DFT results

Calculations on MgSiAs$_{2}$ (space group P3m1) with PET-OMat-S (machine-learned potential) yield a lowest zone-centre optic mode frequency (negative when imaginary) of 63.72 1/cm.
Calculations on ScZnAlO$_{4}$ (space group R3m) with GGA-PBEsol yield a lowest zone-centre optic mode frequency (negative when imaginary) of 107.0 1/cm.